DFT results

revPBE run on AlScN₂ (space group P4/mmm) finished: atomic volume = 10 Å³/atom
RPBE run on BaB₂S₄ (space group Cc), biaxial ε∥ = +2.4%, (100) plane finished: harmonic average of the effective mass of holes over crystal directions = 1.998 mₑ